Calculated properties

formula & space group & system & functional & remark & result & lab value \\
\hline
CuHf & Pmma & same cell size and shape as HfPd & hybrid DFT (HSE06) & - & calculated E$_{g}$ 0.0 eV & - \\
InZnNb$_{4}$Hf$_{4}$ & Cmmm & - & DFT (PBEsol) & - & density of electronic states g(E) within roughly 0.2 eV on either side of the Fermi level 0.952 states/eV per atom & - \\
Al$_{2}$RuNb & P4/mmm & - & DFT (r2SCAN) & - & enthalpy of formation -0.6 eV/atom & - \\
Bi$_{2}$Mg$_{2}$O$_{7}$ & C2/m & - & DFT (r2SCAN) & - & Bi-site bond length averaged over the 4 nearest neighbours 2.006 Å & - \\
ZnRbAs & P$\bar{6}$m2 & same cell size and shape as KZnAs & hybrid DFT (HSE06) & - & average nearest-neighbor distance ⟨d$_{NN}$⟩ 2.819 Å; Rb-site bond length averaged over the 12 nearest neighbours 3.576 Å & - \\
Ta$_{2}$O$_{5}$ & C2/m & ε$_{biax}$ = +1% in the (100) plane & DFT (PBEsol) & - & calculated E$_{g}$ 3.2 eV & unstrained Ta2O5 (phase not stated): band gap 4.0 eV (approximate) \\
La$_{4}$Sb$_{2}$S$_{3}$ & P$\bar{3}$m1 & - & optB88-vdW & - & calculated min. direct gap 0.739 eV & - \\
MoPd4 & R-3m & +0.75% biaxial strain in the (0001) plane & rSCAN & - & density of electronic states g(E) within roughly 0.2 eV on either side of the Fermi level 1.273 states/eV per atom & - \\
TaO & Fm$\bar{3}$m & same cell size and shape as TaC & DFT (LDA) & - & calculated E$_{g}$ 0.0 eV & - \\
NbLaSr$_{2}$O$_{6}$ & C2/m & - & SCAN0 & - & calculated min. direct gap 6.031 eV & - \\
BiMgBaF & P4/nmm & ε$_{biax}$ = +2% in the (001) plane & r²SCAN+D3(BJ) & - & average volume per atom 27 Å^3/atom & - \\
Ti2Ru3Al & P4/mmm & - & HISS & - & calculated E$_{g}$ 0.0 eV & - \\
IrNaF$_{6}$ & R$\bar{3}$m & - & hybrid DFT (HSE06) & - & calculated E$_{g}$ 1.8 eV & - \\
AuPO4 & I-4 & - & DFT (PBEsol) & without LO-TO splitting & highest optical phonon frequency at Γ 995 1/cm & - \\
AlGaAu$_{2}$Ca & I$\bar{4}$m2 & same cell size and shape as CaZn$_{2}$GaAl & DFT (PBEsol) & - & density of electronic states g(E) within roughly 0.2 eV on either side of the Fermi level 0.442 states/eV per atom; Drude plasma energy ħω_p averaged over directions 6.486 eV; ω$_{p}$ (basal plane) 6.796 eV; c-axis unscreened plasma energy 5.817 eV; orientation-averaged ρλ product 9.817 10⁻¹⁶ Ω m²; ρλ perpendicular to the c-axis 8.889 10⁻¹⁶ Ω m² & - \\
CuNi$_{2}$Y$_{2}$ & Immm & - & DFT (r2SCAN) & - & compression modulus 99 GPa & - \\
GaInZn$_{4}$O$_{7}$ & P6$_{3}$/mmc & ε$_{biax}$ = -1.2% in the (0001) plane & DFT (r2SCAN) & - & lowest q = 0 optical phonon frequency ν$_{opt}$ (minus sign if imaginary) 25.00 1/cm; mean electronic dielectric constant ε$_{∞}$ 4.130; long-wavelength index of refraction (isotropic average) 2.032 & - \\
NiCoPd$_{2}$Ca$_{2}$P$_{4}$ & C222 & - & r²SCAN+rVV10 & - & density of electronic states g(E) within roughly 0.2 eV on either side of the Fermi level 0.456 states/eV per atom; near-E$_{F}$ spin polarization -20.40 %; largest on-site spin moment 1.393 μB & - \\
AlB2-type ZrB2 & P6/mmm & +3% shear strain between [0001] and [1-100] & SCAN & - & calculated E$_{g}$ 0.0 eV & - \\
BeK$_{2}$GeTe$_{4}$ & I$\bar{4}$ & - & rSCAN & - & enthalpy of formation -0.7 eV/atom & - \\
Pb3MgPtTe5 & R3m & - & hybrid DFT (HSE06) & - & calculated E$_{g}$ 0.0 eV & - \\
Ta4Au & I4/m & +2% biaxial strain in the (110) plane & hybrid DFT (HSE06) & - & density of electronic states g(E) within roughly 0.2 eV on either side of the Fermi level 0.687 states/eV per atom; energy difference ΔE with respect to the unstrained lattice 10.58 meV/atom; mean in-plane stress (negative in compression) 4.614 GPa & - \\
Al$_{2}$GaIn$_{2}$Sb$_{5}$ & Imm2 & - & PET-MAD-S 1.6+D3(BJ) (machine-learned potential) & - & average volume per atom 31 Å^3/atom & - \\
HgZn$_{2}$PI$_{3}$ & Pm & - & PET-OMAD-S (machine-learned potential) & - & arithmetic mean of the Voigt and Reuss shear moduli 10.17 GPa; E$_{VRH}$ 26.37 GPa; Poisson's ratio (Voigt–Reuss–Hill average) 0.297; polycrystalline longitudinal sound velocity 2.522 km/s; S-wave velocity of the polycrystalline material 1.355 km/s; Debye temperature derived from elastic moduli 142.1 K & - \\
ZrTl$_{2}$Cl$_{4}$IBr & Cm & ε$_{biax}$ = +3% in the (001) plane & DFT (r2SCAN) & - & energy difference ΔE with respect to the unstrained lattice 4.115 meV/atom; mean in-plane stress (negative in compression) 0.633 GPa & - \\
AlCuPdIr & F$\bar{4}$3m & +0.5% uniaxial deformation along [110] & LAK & - & calculated E$_{g}$ 0.0 eV & - \\
Y2AlInO6 & P21/c & - & MACE-MPA-0+D3(BJ) (machine-learned potential) & without LO-TO splitting & highest optical phonon frequency at Γ 650 1/cm & - \\
AlAgSe$_{2}$ & P4$_{2}$/m & - & DFT (PBEsol) & - & lowest q = 0 optical phonon frequency ν$_{opt}$ (minus sign if imaginary) 28.32 1/cm & - \\
ZnO & - & +1% uniaxial deformation along [1$\bar{1}$00] & PET-OMAD-S+D3(BJ) (machine-learned potential) & - & lowest q = 0 optical phonon frequency ν$_{opt}$ (minus sign if imaginary) 82.16 1/cm & - \\
Ga$_{2}$BNSb$_{2}$ & Imm2 & - & hybrid DFT (HSE06) & without LO-TO splitting & highest optical phonon frequency at Γ 983 1/cm & - \\
AgLiCu2Br4 & I222 & on the lattice of KLiCu2Br4 & DFT (PBEsol) & - & calculated min. direct gap 1.733 eV & - \\
AlAuMg$_{4}$ & I422 & - & DFT (r2SCAN) & doubtful: the k-mesh, or the interpolation on it, may be too coarse & a-axis lattice constant 6.754 Å; unit-cell parameter c 5.314 Å & - \\